Computed values

| crystal | case | theory | remark | result |
|---|---|---|---|---|
| gaseous AlMe2(NC4H8) | name: dimethyl(pyrrolidino)aluminium | B2GP-PLYP-D3(BJ)//ωB97X-D3(BJ) | not checked against measurements | IE_ad 7.44 eV |
| (110)-oriented copper with 8.4 × 10¹⁴ bromine atoms/cm² added to its bare surface | recoil ejection of Br from the surface, kick along the outward normal to the Br atom, which has 2 Br-Cu bonds to the surface and is outermost, 0.72 nm² cell at 0 K, one trajectory after a recoil of 3.423 eV | r2SCAN molecular dynamics | may be off, as the trajectory didn't conserve energy well | Br kinetic energy perpendicular to the surface at 21.04 fs 2.92 eV; Br kinetic energy perpendicular to the surface at 38.76 fs 2.32 eV; Br kinetic energy perpendicular to the surface at 63.13 fs 1.68 eV; Br kinetic energy perpendicular to the surface at 86.88 fs 1.24 eV; Br kinetic energy perpendicular to the surface at 120.6 fs 0.84 eV; Br kinetic energy perpendicular to the surface at 156.47 fs 0.64 eV |
| (101)-oriented α-cristobalite SiO₂ with a single-silanol surface concentration of 4.9 × 10¹⁴ cm⁻² | C atom (in C12H34N4Zr; bonded to 3 H and N; C-N 1.46 Å; one of 3 alike) of reacted Zr(NEtMe)4 (turned into C12H34N4Zr (with H2 from the slab, on O)), coverage 0.61 per nm² | HSE06 ΔSCF on r2SCAN+rVV10 geometries | not checked against measurements; other products may be lower | carbon 1s core-level binding-energy shift relative to gas-phase TEMAZ C bonded to 3 H and N, averaged over 4 atoms 0.30 eV |
| amorphous-phase In₂O₃ | 72 In atoms, defect-free, quenched sample 5 | DFT (r2SCAN) | such values missed their lab check, which had only other elements; a learned potential made the glass | site-averaged absolute value of C_Q for ¹¹⁵In (all In sites) 194 MHz; ¹¹⁵In QCC C_Q (mean magnitude over the 24 atoms with an oxygen coordination number of 5) 204 MHz; ¹¹⁵In QCC C_Q (mean magnitude over the 46 atoms with an oxygen coordination number of 6) 186 MHz |